First-principles data

According to r2SCAN+U+rVV10 shifted to the HSE06 gap, Br₆NaTiTl₂ (P-1, No. 2) has a n(589 nm) at 41° from c of 2.08, a refractive index at 589 nm in a direction 22° from the b axis of 2.10 and a principal refractive index at 589 nm (21° from a) of 2.13.